First-principles data

We ran PBEsol on Ba<sub>2</sub>HfZrN<sub>4</sub> (I-4) and found that its static relative permittivity is 16.6. We ran r²SCAN on KSr2O6I (R-3) (+1.5% biaxial strain in the (11-20) plane, other dimensions held) and found that its static relative permittivity is 10.0. We ran r2SCAN+D3(BJ) on Cd<sub>2</sub>AlNO<sub>2</sub> (Cmc2<sub>1</sub>) (remark: doubtful) and found that its static relative permittivity is 9.8. We ran r²SCAN on Mg5Se3Te2 (Imm2) and found that its static relative permittivity is 7.1. We ran PBEsol on BeZn<sub>5</sub>Te<sub>6</sub> (P3m1) and found that its static relative permittivity is 10.8. When BiGaO<sub>2</sub>S (P4mm) is calculated with PBEsol, the static relative permittivity is 26.9. When RbScIn<sub>2</sub>I<sub>6</sub> (R3) is calculated with r²SCAN, the static relative permittivity is 12.5. When orthorhombic BaSi2 (Pnma) (-2% uniaxial strain along [010]) is calculated with r²SCAN (remark: doubtful), the static relative permittivity is 17.2. We ran r²SCAN on ScTaO4 (C2/m) and found that its static relative permittivity is 16.6. When LaNbS<sub>4</sub> (P2/c) is calculated with r²SCAN, the static relative permittivity is 21.0. We ran r²SCAN on BaBS3 (P1) and found that its static relative permittivity is 9.2. When KNaLiVSe4 (I-4) is calculated with r²SCAN (remark: doubtful), the static relative permittivity is 10.4. When K<sub>2</sub>TeBr<sub>4</sub>I<sub>2</sub> (I4/m) (+3% biaxial strain in the (001) plane) is calculated with r²SCAN, the static relative permittivity is 9.5. We ran PBEsol on Mg<sub>6</sub>TiO<sub>8</sub> (Fm-3m) and found that its static relative permittivity is 12.4. We ran PBEsol on CaTeO<sub>4</sub> (P2/c) and found that its static relative permittivity is 11.5. We ran PBEsol on KAuC<sub>2</sub> (P4/mmm) and found that its static relative permittivity is 8.1.